DFT results

Crystal  System  Functional  Remark  Result
zinc blende AlN with Sc on 66.7% of the cation sites  stress-free, one quasi-random Sc32Al16N48 cell  r2SCAN  -  a-axis lattice constant 4.705 angstrom
monoclinic hafnium oxide  Crᵢ center  HSE06  a lower state may be missing; less sure for a partly filled d or f shell; the host's gap may be too narrow; this method missed its lab check  (4+/3+) level relative to the valence band maximum 0.55 eV; (4+/3+) level's depth below the conduction band minimum 5.13 eV; (3+/2+) level relative to the valence band maximum 2.00 eV; (3+/2+) level's depth below the conduction band minimum 3.68 eV; (2+/+) level relative to the valence band maximum 3.87 eV; (2+/+) level's depth below the conduction band minimum 1.82 eV